Calculated properties

We ran DD-r2SCANH on Ac$_2$O$_3$ (actinium oxide) in P$\bar{3}$m1 and found that its calculated band gap is 5.90 eV.

When Bi$_2$Se$_3$ (bismuth selenide) in P2$_1$/m ((100)-plane biaxial strain: -1.5%) is calculated with DFT (r2SCAN), the longest distance from Bi to its first shell of neighbours is 3.113 Å and the strain normal to the (100) plane is 1.399 %.

When PtF$_2$Br$_2$ in Cmmm is calculated with rVV10, the lowest optical phonon at the zone centre (negative if imaginary) is 91.83 cm⁻¹.

When HfZrLi2 in P4mm is calculated with TASK, the density of states within about 0.2 eV of the Fermi level is 0.446 states/eV per atom and the mean Fermi velocity is 3.407 10⁵ m/s.